Computed values

[PBE] Ta3ZrSi4 (No. 25): mean atomic volume = 16.6 A^3/atom